First-principles data

Task: estimate the SevenNet-0+D3(BJ) (machine-learned potential) result for Bi1 Sb1 Te3 (space group R-3m) (R-3m ordering, 33% unlike pairs).
Answer: energy relative to the R-3m order with 0% unlike pairs 1.394 meV/atom

Q: What does GGA-PBEsol give for ordered Sc0.4In0.2Al0.4N (space group R-3m) (R-3m ordering, 25% unlike pairs)?
A: The energy relative to the R-3m order with 0% unlike pairs is -18.43 meV/atom.